First-principles data

Pd10AgAu intermetallic [P4/mmm] was studied in HSE03 (remark: doubtful: it includes the strain energy of another functional's geometry), where its Pd5Au–Pd5Ag mixing energy (P4/mmm endmembers as reference) equals -3.623 meV per atom.